Sr4GeTe2(100) slab (No. 9) / r2SCAN+rVV10 (remark: may be polar) / surface energy σ 0.71 J m-2
YNi3Cu2(21-31) slab (No. 191), spin polarization neglected / r²SCAN / surface energy σ 1.94 J m-2
TiAl2Ge(001) slab (No. 119) / DFT-LDA / surface energy σ 1.64 J m-2
Sn2Ge2Te2SeS(011) slab (No. 26) / r2SCAN+rVV10 / surface energy σ 0.39 J m-2